At the r2SCAN level, the (Sn_Ge + F_i) complex in Ge (defect charge +1, lattice constants taken from experiment) (remark: such values missed their lab check; one k-point can split like atoms by about 0.3 eV) shows a defect-induced change in the 2p binding energy of one germanium atom 4.6 Å from the center of the defect (initial-state model, relative to the perfect crystal) of 0.25 eV and a defect-induced change in the 2p binding energy of one germanium atom 4.8 Å from the center of the defect (initial-state model, relative to the perfect crystal) of 0.25 eV.
According to r2SCAN, the (Sb_Si + F_i) complex in zinc blende Si0.5Ge0.5 (ordered alloy, charge state 0) (remark: such values missed their lab check; one k-point can split like atoms by about 0.3 eV) has a defect-induced change in the 2p binding energy of one germanium atom 3.9 Å from the center of the defect (initial-state model, relative to the perfect crystal) of 0.18 eV, a defect-induced change in the 2p binding energy of one silicon atom 4.2 Å from the center of the defect (initial-state model, relative to the perfect crystal) of 0.06 eV, an initial-state Si 2p core-level shift (CLS) in binding energy vs. pristine bulk, mean over 2 atoms 5.0 Å from the defect centre of 0.09 eV, a defect-induced change in the 2p binding energy of one germanium atom 5.0 Å from the center of the defect (initial-state model, relative to the perfect crystal) of -0.31 eV, a defect-induced change in the 2p binding energy of one silicon atom 5.1 Å from the center of the defect (initial-state model, relative to the perfect crystal) of 0.09 eV and a defect-induced change in the 2p binding energy of one germanium atom 5.4 Å from the center of the defect (initial-state model, relative to the perfect crystal) of -0.12 eV.